Computed values

We ran r2SCAN+rVV10 on P (space group Cmce) (black-phosphorus type, lattice parameters a < c < b, tensile strain along [001] with other stresses relaxed) and found that its gap between the layers (at 12.5% tensile strain) is 3.329 Å, its gap between the layers (at 15% tensile strain) is 3.340 Å, its gap between the layers (at 17.5% tensile strain) is 3.342 Å, its gap between the layers (at 20% tensile strain) is 3.328 Å, its gap between the layers (at 22.5% tensile strain) is 3.297 Å and its gap between the layers (at 25% tensile strain) is 3.253 Å.

When BN (space group P63/mmc) (layered hexagonal structure, in shear on (0001) along [1-100], other stresses relaxed) is calculated with r2SCAN+rVV10, the gap between the layers (at 8.2% shear strain) is 3.286 Å, the gap between the layers (at 8.8% shear strain) is 3.288 Å, the gap between the layers (at 9.6% shear strain) is 3.293 Å and the gap between the layers (at 10.5% shear strain) is 3.301 Å.